First-principles data

clean Co(0001), reaction Mo(MeCp)(CO)2(NO) → C8H6MoNO3* + H* (by C-H scission; Mo(MeCp)(CO)2(NO) = dicarbonyl(methylcyclopentadienyl)(nitrosyl)molybdenum), 0.84 nm² cell, gas at 10 Pa by transition-state theory on rev-vdW-DF2//r2SCAN+rVV10 (remark: this method missed its lab check on sticking probabilities; assumes that the H is carried off; other bonds change too; with estimated vibrations) -> base-10 logarithm of the per-site net rate in s⁻¹ at 150 °C, assuming no competing reactions 0.5, base-10 logarithm of the per-site net rate in s⁻¹ at 250 °C, assuming no competing reactions 2.9, base-10 logarithm of the per-site net rate in s⁻¹ at 350 °C, assuming no competing reactions 4.0, base-10 logarithm of the per-site net rate in s⁻¹ at 450 °C, assuming no competing reactions 4.1
clean wurtzite ZnO(101̄0) surface, reaction Zn(OiPr)* + iPrOH(g) → Zn(OiPr)2* + H* (on O) at a top Zn atom (originally bonded to 3 O), 1.34 nm² cell by ωB97M-V//r2SCAN+rVV10 (remark: not checked against measurements) -> ligand-uptake reaction energy -1.71 eV